Computed values

compound & case & theory & energy relative to the main interface site (in place of Ga, in the interior of GaAs) [eV] & energy relative to the main interface site (in place of Ga, in the third atomic layer of GaAs) [eV] & energy relative to the main interface site (in place of Al, in the second atomic layer of Al0.25Ga0.75As) [eV] & energy relative to the main interface site (in place of Al, in the interior of Al0.25Ga0.75As) [eV] \\
\hline
B substituting for Al or Ga at the Al$_{0.25}$Ga$_{0.75}$As/GaAs(001) interface & sheet concentration of 1.56×10¹⁴ atoms/cm² & HSE & 0.02 & 0.01 & 0.00 & 0.00 \\